The band of the skeletal bend at CH bonded to two C and Ru (mixed with the antisymmetric Ru-C stretch of CH bonded to two C and Ru; one mode per cell) at the reacting site after the step O-H* + Ru(EtCp)2 → O-Ru(EtCp)* + EtCpH on hydroxyl-terminated α-Al₂O₃(0001) (15.3 μ-OH/nm²) (simulation cell of 1.4 nm²) was studied in r²SCAN+rVV10 (remark: such values missed their lab check in r2SCAN+rVV10; the product may have lower forms), where its ω_harm equals 578 cm^-1 and its harmonic wavenumber with deuterium substituted for hydrogen equals 511 cm^-1. the cleavage of the Si–N bond by aqueous OH⁻ in the SiF₃-N(CH₃)₂ cluster model of SiCN (3 additional explicit water molecules, 1 M etchant, associative mechanism) was studied in ωB97M-V/C-PCM//B3LYP-D4 (remark: this method missed its lab check), where its complexation free energy at 25 °C (reactant complex minus separated reactants) equals 43.3 kJ mol⁻¹, its Gibbs free energy of the first transition state (Si-O bond formation and H transfer) relative to the separated reactants at 25 °C equals 46.7 kJ mol⁻¹, its ΔG(INT1, adduct) at 25 °C relative to separated reactants equals -55.1 kJ mol⁻¹, its Gibbs energy ΔG of transition state 2 (transfer of hydrogen) relative to the infinitely separated reactants at 25 °C equals -41.7 kJ mol⁻¹, its G(INT2, adduct) − G(separated reactants) at 25 °C equals -57.9 kJ mol⁻¹ and its Gibbs energy ΔG of transition state 3 (involving 2 hydrogen transfers) at 25 °C referenced to the reactants at infinite separation equals -51.8 kJ mol⁻¹. Within HSE06 hybrid DFT, interstitial O near the interface of SiO2 on the polar faces of 4H-SiC (5.0 Å into the amorphous SiO2 from interface 2, the C face, (000-1), of 4H-SiC against SiO2, bonded to 2 Si at charge 0, bonded to 2 Si at charge -2) (remark: one site in one model) is found to have a total spin moment in charge state 0 of 0.00 Bohr magnetons, a d_min of the O atom (bond to Si, q = 0) of 1.600 Å and an IAO partial charge on O (charge state 0) of -0.92 e. Within ωB97M-V/SMD//B3LYP-D4, the aqueous cleavage of the Si-N bond of Si(NH2)2(OH)-NHSiH3 (a cluster model of silicon nitride) by HF2⁻ (2 further explicit waters, etchant at 1 mol/L, associative path) (remark: this method missed its lab check; probably overstates the barrier, as another protonated group would leave first; ωB97M-V's Si-N barriers are far below those from measured etch rates) is found to have a ΔG‡ at 25 °C (maximum rise in G from the reactants or any prior minimum) of 70.3 kJ mol⁻¹ and a base-10 logarithm of the per-bond Eyring rate in s⁻¹ at 25 °C and an etchant concentration of 1 mol L⁻¹ of 0.5. The band of the bend of OH bonded to two Hf (the 2nd highest in wavenumber of 6 such; one mode per cell) at the reacting site after the step O-H* + TaCl5 → O-TaCl4* + HCl on hydroxylated m-HfO₂(-111) with 2.3 terminal and 2.3 bridging OH groups per nm² (simulation cell of 1.3 nm²) was studied in DFT (PBEsol) (remark: not checked against measurements; the product may have lower forms; rough, from few k-points), where its IR band intensity per simulation cell (sum over both field directions parallel to the surface) equals 120 km/mol. Within DFT (PBEsol), the point defect Alᵢ in alpha-gallium(III) oxide (R-3c, No. 167) (defect charge of +3) is found to have an Al–O distance to the 6 nearest O neighbors of 1.91 Å, an Al–O stretching force constant for the 6 nearest O neighbors of 4.5 eV/Å², an Al–Ga distance to the 2 nearest Ga neighbors of 2.42 Å and an Al–Ga stretching force constant for the 2 nearest Ga neighbors of 9.3 eV/Å². N₂H₄ adsorbate on the Ti-terminated face of bare TiN(111) (coverage 1.08 per nm², reacted: split into 2 × NH2 (on Ti), 1 N-N bond opened) was studied in vdW-DF2 (remark: the same calculation in r2SCAN+rVV10 missed its lab check; other products may be lower), where its adsorption energy of the reacted state relative to the gas-phase molecule (negative if exothermic) equals -5.51 eV. Within r2SCAN meta-GGA, an O atom (bonded to 1 In, 1 Ga and 1 Zn; 2.54 Å from the defect) at interstitial H (charge +1; as a hydroxyl; nearest metals Zn at 2.5 Å, Zn at 2.5 Å, Ga at 2.5 Å, In at 2.7 Å and In at 3.2 Å) in amorphous mixed oxide of indium, gallium and zinc in the atomic proportions 2:1:2 (remark: not checked against measurements; a learned potential made the glass; without the cell's charged background, about 0.2 eV higher per unit of positive charge; with the core hole its sign may differ) is found to have an O 1s binding energy shift in the initial-state approximation, relative to the O mean in the pristine film of 0.11 eV and an initial-state O 1s core-level binding energy shift relative to the same atom in the defect-free structure of 0.16 eV. Within r²SCAN+rVV10, the band of the antisymmetric Sn-N stretch of N bonded to two C and Sn (mixed with the skeletal bend at N bonded to two C and Sn; 2 modes per cell) at the reacting site after the step O-SiMe3* + Sn(NMe2)4 → O-Sn(NMe2)3* + SiMe3(NMe2) (earlier: SiMe3(NMe2) binds at O-H and loses NMe2 as HNMe2) on Q³ α-cristobalite SiO₂(101) surface (4.9 SiOH nm⁻²) (simulation cell of 1.6 nm²) (remark: not checked against measurements; the product may have lower forms) is found to have an IR intensity per cell with the field normal to the surface of 5.0 km/mol. Bi diffusion by exchange with a vacancy in hexagonal Ti₂AlC (P6₃/mmc, No. 194) (substitutional on the Al site, paired with V_Al) was studied in r2SCAN meta-GGA (remark: this method missed its lab check), where its extrinsic diffusion activation energy (fixed vacancy concentration) equals 0.59 eV. the reaction Rh(hfac)(CO)2* → Rh(hfac)(CO)* + CO* on Rh(111) precovered with 11.4 Al per nm² (1.57 nm² cell, hfac: hexafluoroacetylacetonate) was studied in r²SCAN+rVV10//rev-vdW-DF2 (remark: the same calculation in rev-vdW-DF2 missed its lab check on clean surfaces' barriers; the layer has a lower arrangement that the search missed; the surface itself rearranges; the search may have missed a lower arrangement of the layer; the slab's lower magnetic state isn't used; it binds differently on the clean surface), where its TS energy shift, covered minus clean surface, gas-referenced equals -1.79 eV. The N_O–V_O pair in cuprite (copper(I) oxide) (charge -1, Cs but nearly C3v symmetry, local vibrational mode: the 2nd highest of 3) was studied in HSE06 at r²SCAN's lattice (remark: its lab check passed, but had no case like this; the structure may be metastable in r2SCAN), where its harmonic vibrational wavenumber equals 697 cm^-1. The ligand transfer F* + TiCl4 → Cl* + TiFCl3, which hands Cl to the added Zr atom (originally bonded to 6 F; already with 2 Cl in place of as many F) on β-ZrF₄(100) with one extra ZrF₄ unit (cell area 1.54 nm²) was studied in rev-vdW-DF2//r²SCAN+rVV10 (remark: not checked against measurements), where its energy of adsorption before the reaction step (negative if bound) equals -0.53 eV and its reaction energy before product desorption, relative to the separated reactants equals -0.09 eV. The point defect Fe_Ti in anatase (titanium dioxide) (spin-polarized, total moment 4 μB at charge state +2 and 3 μB at charge state +1) was studied in HSE06 hybrid DFT (remark: the same atoms are lower as another defect; the spin is unsure; the host also self-traps holes; such energies were too low in their lab check), where its vertical valence-band-to-defect transition energy, initial charge +2 equals 1.95 eV. Within r2SCAN meta-GGA, an O atom (bonded to 3 Ga; 3.59 Å from the defect) at interstitial H (charge +1; as a hydroxyl; nearest metals Ga at 2.3 Å, Zn at 2.6 Å, Zn at 2.6 Å, Ga at 3.0 Å and Zn at 3.3 Å) in Ga-Zn-O in the amorphous phase (Ga:Zn at. ratio 2:1) (remark: not checked against measurements; a learned potential made the glass; without the cell's charged background, about 0.2 eV higher per unit of positive charge; with the core hole its sign may differ) is found to have an O 1s binding energy shift in the initial-state approximation, relative to the O mean in the pristine film of 0.12 eV and an initial-state O 1s core-level binding energy shift relative to the same atom in the defect-free structure of 0.02 eV. Mg on Sn's site in rutile SnO2 (P42/mnm) (charge -1, 1 unpaired electron, no free-carrier scattering, averaged over directions) was studied in PBEsol (partly with r²SCAN force constants) + T-matrix and Boltzmann transport (remark: the same calculation in r2SCAN missed its lab check on dopants that give free carriers; the defect's scattering is probably a little low; leaves out scattering by the defect's spin or reorientation; the change in the bonds probably reaches beyond the atoms calculated; sensitive to a small gap between the defect's levels), where its defect density threshold for 10% suppression of κ_ph at T = 300 K equals 2.1e+19 per cm³ and its defect density threshold for 50% suppression of κ_ph at T = 300 K equals 3e+20 per cm³. Within transition-state theory on HSE06-D3(BJ)//r²SCAN+rVV10, the reaction SiCl4 → SiCl3* + Cl* (dissociative adsorption) on adsorbate-free Ge(100) reconstructed p(2×2) with buckled dimers (surface supercell of 1.28 nm²) (remark: r2SCAN+rVV10 missed its lab check on barriers) is found to have a base-10 logarithm of the per-site rate (s⁻¹, per free site) of barrier crossing from the gas at 1 Torr and 100 °C of 3.3, a base-10 logarithm of the per-site rate (s⁻¹, per free site) of barrier crossing from the gas at 1 Torr and 200 °C of 2.9, a base-10 logarithm of the per-site rate (s⁻¹, per free site) of barrier crossing from the gas at 1 Torr and 300 °C of 2.7, a base-10 logarithm of the per-site rate (s⁻¹, per free site) of barrier crossing from the gas at 1 Torr and 400 °C of 2.5, a lg(k/s⁻¹), adsorbed state → TS, at 100 °C of 6.4 and a lg(k/s⁻¹), adsorbed state → TS, at 200 °C of 7.6. a ferroelectric Pca2_1 ZrO₂(111) film sandwiched between Ru(0001) electrodes under short-circuit conditions (6 cation planes thick, hcp Ru strained to fit the film, abrupt single-domain model, polarization counted from cubic fluorite, with 1/2 O removed and 1/2 F added for each outermost cation at its top interface, polarized toward the top interface) was studied in LDA on r²SCAN+rVV10 geometries (remark: not checked against measurements; includes any change in the interface's reconstruction), where its energy change from the stoichiometric interface (relative to O2 and F2 at 0 K, uncorrected) equals -0.16 eV per O replaced. Within PBEsol ΔSCF on r²SCAN+rVV10 geometries, a C atom (bonded to 3 H and N; one of 2 alike) of intact adsorbed SiMe3(NMe2) on bare bixbyite In2O3(111) (coverage 0.56 per nm²) (remark: not checked against measurements) is found to have a C 1s BE shift referenced to C attached to 3 H and one N in TMSDMA vapor of 0.17 eV. Within DFT-LDA, B1-phase ZnO with Si occupying 2.08% of the cation sites and 2.08% of the cation sites vacant for charge compensation (fully relaxed, single Zn₄₆SiO₄₈ SQS) (remark: the same calculation in r2SCAN+rVV10 missed its lab check) is found to have an energy relative to the wurtzite phase of 177.8 meV per formula unit. nonpolar orthorhombic Pbcn HfO₂ co-doped with 6.25% Al on the cation sublattice and 3.12% H on the anion sublattice (fully relaxed, single Hf₃₀Al₂O₆₂H₂ SQS) was studied in r²SCAN+rVV10 (remark: not checked against measurements), where its pseudocubic short-axis length equals 4.893 Å, its intermediate pseudocubic lattice constant equals 5.168 Å and its max(a_pc, b_pc, c_pc) equals 5.678 Å. An O atom (neighbours Ga at 1.88 Å (which has 4 O), In at 2.09 Å (5 O), In at 2.13 Å (5 O); 2.59 Å from the defect) at an O vacancy (charge +2; the missing O was bonded to 4 In; nearest metals In at 2.1 Å, In at 2.2 Å, In at 2.4 Å, In at 2.7 Å and In at 3.2 Å) in In-Ga-O in the amorphous phase (In:Ga at. ratio 2:1) was studied in LAK on r²SCAN geometries (remark: such values missed their lab check; a learned potential made the glass), where its oxygen-17 quadrupolar coupling C_Q equals 4.73 MHz and its quadrupolar asymmetry equals 0.23. The Mn_Ga–P_N pair in wurtzite gallium nitride (trigonal C_3v center, charge q = 0) was studied in RPBE at r²SCAN's lattice, where its P–Mn bond length at the defect equals 2.194 Å. Within PBEsol ΔSCF on r²SCAN+rVV10 geometries, a C atom (in C6H16NSi; bonded to 3 H and C; one of 4 alike) of reacted SiH3(NiPr2) (split into C6H16NSi (on Cu) and H (on Cu)) on pristine Cu(100) (0.99 nm⁻² coverage) (remark: not checked against measurements; other products may be lower; the hole is probably overscreened in this small cell; a charge-transfer final state, so the main line may lie higher) is found to have a C 1s binding energy shift with respect to C bound to 3 H and another C in gaseous SiH₃(NiPr₂) (adsorbate-free surface's work function added) of -0.70 eV.